According to PBEsol ΔSCF on r²SCAN+rVV10 geometries, a surface Si atom (bonded to 3 N, and to O of the adsorbate; 1.8 Å below the adsorbate-free surface's top heavy atom) beside the adsorbed product of the step NH2* + HCOOH → O2CH* + NH3 on β-Si₃N₄(101̄0) surface with 4.5 NH₂ and 4.5 NH groups per nm² (coverage 0.76 per nm²) (remark: its lab check passed, but had no case like this; the product may have lower forms) has a Si 2p3/2 BE (vs. E_vac of the adsorbate-free surface, one-point calibration to experiment) of 106.12 eV and a binding energy offset of the silicon 2p3/2 photoemission peak from the substrate's own peak of 0.66 eV. According to PBEsol ΔSCF on r²SCAN+rVV10 geometries, a Si atom (in SiH3; bonded to 3 H, and to Si of the surface) of reacted Si2H6 (split into SiH3 (on Si) and ClH3Si (with Cl from the slab, with no bond to the surface)) on Si(111) slab with every first-layer Si singly terminated by Cl (coverage 0.87 per nm²) (remark: its lab check passed, but had no case like this; other products may be lower) has a Si 2p3/2 BE (vs. E_vac of the adsorbate-free surface, one-point calibration to experiment) of 105.14 eV and a binding energy offset of the silicon 2p3/2 photoemission peak from the substrate's own peak of 0.00 eV. According to r²SCAN ΔSCF on r²SCAN+rVV10 geometries, a Si atom (in SiH2; bonded to 2 H, and to 2 Pt of the surface) of the adsorbed product of the step SiH2Cl* → SiH2* + Cl* (earlier: SiH2Cl2 dissociates at its bond to Cl) on bare Pt(111) (coverage 0.94 per nm²) (remark: its lab check passed, but had no case like this; the program warned about the relaxation's electronic state; the product may have lower forms) has an E_B(Si 2p3/2) (E_F = 0, calibrated to one experimental line) of 99.32 eV. At the HSE06 ΔSCF on r²SCAN+rVV10 geometries level, a surface Si atom (bonded to 3 O, and to O of the adsorbate; 1.6 Å below the adsorbate-free surface's top heavy atom) beside reacted Hf(OiPr)4 (split into C9H21HfO3 (on O) and C3H7O (on Si)) on amorphous SiO₂ surface at a coverage of 4.1 OH per nm² (coverage 0.34 per nm²) (remark: its lab check passed, but had no case like this; one small patch, and a learned potential made the glass; the surface is metastable, as it has a lower form; other products may be lower) shows a Si 2p3/2 BE (vs. E_vac of the adsorbate-free surface, one-point calibration to experiment) of 108.86 eV and a binding energy offset of the silicon 2p3/2 photoemission peak from the substrate's own peak of -0.05 eV.